At the r2SCAN level, L12 Pt3Ag in #221 shows a ΔE_f of 0.00 eV/atom.

According to PBEsol, MgB2O4 (magnesium metaborate) in #15 has a ΔE_f of -2.61 eV/atom.

According to HSE06, Ni2AuSn in Cmcm (remark: doubtful: it includes the strain energy of another functional's geometry) has a ΔE_f of -0.12 eV/atom.

At the HSE06 level, Pb3SiGe4 in #25 shows a ΔE_f of 0.25 eV/atom.

According to r2SCAN, BaCdAu2Ga in #119 has a ΔE_f of -0.56 eV/atom.

According to HSE06, Cs2ZnCl4 in I4/mmm has a ΔE_f of -1.77 eV/atom. When Cs2ZnCl4 (Pnma) is measured, the formation enthalpy is -1340.5 kJ/mol (298.2 K, solution calorimetry).

According to SG4, Zn3STe2 in #36 has a ΔE_f of -0.46 eV/atom.

According to r2SCAN, Ag4Sn in #87 has a ΔE_f of 0.03 eV/atom.

At the MACE-MPA-0 (machine-learned potential) level, HfNb5C3N3 in #156 shows a ΔE_f of -0.84 eV/atom.

At the PBEsol level, FrSr2F5 in #139 shows a ΔE_f of -3.46 eV/atom.

At the r2SCAN level, ordered In2S2Te0.5Se0.5 in #12 shows a ΔE_f of -0.59 eV/atom.

At the MACE-MPA-0 (machine-learned potential) level, SrCu2SiS4 in #121 (remark: doubtful: it relaxed to a cell whose proportions differ from the given one's by over 8%) shows a ΔE_f of -0.88 eV/atom.